DFT results

When HfZrRuRh intermetallic (space group F-43m) is calculated with HSE, the density of states within about 0.2 eV of the Fermi energy is 0.664 states/eV per atom. We ran DFT-LDA on the (100) surface of Ge5Si3C2 (space group Imm2) (3.6 Å film) and found that its density of states within about 0.2 eV of the Fermi energy is 0.196 states/eV per atom. When the (1 1 0) surface of LiTiFePt intermetallic (space group F-43m) (4.2 Å thin film) is calculated with r²SCAN+rVV10 (remark: doubtful), the density of states within about 0.2 eV of the Fermi energy is 0.619 states/eV per atom, the degree of spin polarisation around EF is -45.87 % and the maximum site-projected spin moment is 2.891 Bohr magnetons. When a two-dimensional crystal of WSnS2Te2 (space group Cm) (1 ML) is calculated with r²SCAN, the density of states within about 0.2 eV of the Fermi energy is 0.368 states/eV per atom. When the (100) surface of Hf6FeNi (space group I4/mmm) (6.7 Å film) is calculated with GGA-PBEsol, the density of states within about 0.2 eV of the Fermi energy is 1.118 states/eV per atom. We ran GGA-PBEsol on the (1 0 0) surface of UPS (space group P4/nmm) (3.7 Å thin film) and found that its density of states within about 0.2 eV of the Fermi energy is 1.506 states/eV per atom, its degree of spin polarisation around EF is 94.66 % and its maximum site-projected spin moment is 2.011 Bohr magnetons. When the (11-20) surface of YScAu2Ga2 intermetallic (space group P-3m1) (6.6 Å thin film) is calculated with GGA-PBEsol, the density of states within about 0.2 eV of the Fermi energy is 0.822 states/eV per atom. We ran sX-LDA on the (0 0 1) surface of zirconium dodecaboride (space group Fm-3m) (11.0 Å thin film) and found that its density of states within about 0.2 eV of the Fermi energy is 0.130 states/eV per atom. When the (0 0 1) surface of La5Ir2 intermetallic (space group C2/c) (3.6 Å thin film) is calculated with optB88-vdW, the density of states within about 0.2 eV of the Fermi energy is 1.354 states/eV per atom. We ran r²SCAN on a two-dimensional crystal of ScIn2Se4 (scandium indium selenide) (space group R-3m) (thickness of 2 layers) and found that its density of states within about 0.2 eV of the Fermi energy is 0.520 states/eV per atom. When the (11-20) surface of Zr3MoAl2N2 (zirconium molybdenum aluminum nitride) (space group P3m1) (7.9 Å thin film) is calculated with GGA-PBEsol, the density of states within about 0.2 eV of the Fermi energy is 0.581 states/eV per atom. We ran r²SCAN+SOC on the (110) surface of LaYInGa (space group P4mm) (7.8 Å film) and found that its density of states within about 0.2 eV of the Fermi energy is 1.084 states/eV per atom. When the (1 1 0) surface of orthorhombic Ti3Sn (15.0 Å thin film) is calculated with DFT-LDA, the density of states within about 0.2 eV of the Fermi energy is 1.316 states/eV per atom. When the (101) surface of Au2SiTe4 (space group I-42m) (15.6 Å film) is calculated with HSE, the density of states within about 0.2 eV of the Fermi energy is 0.480 states/eV per atom. When the (0 1 0) surface of ordered CdS0.25Se0.75 (space group C2/m) (9.8 Å thin film) is calculated with HSE, the density of states within about 0.2 eV of the Fermi energy is 0.068 states/eV per atom. We ran HSE on the (1 1 0) surface of MgRh2Al intermetallic (space group P4/mmm) (4.2 Å thin film) and found that its density of states within about 0.2 eV of the Fermi energy is 0.376 states/eV per atom.